Formula & Symmetry & Functional & E_vac − EF [eV] \\
\hline
Co4Ni4PtAl(151) slab & Cmmm & DFT-r2SCAN & 4.98 \\
Zr2VAl3(103) slab & P4/mmm & DFT-r2SCAN & 4.28 \\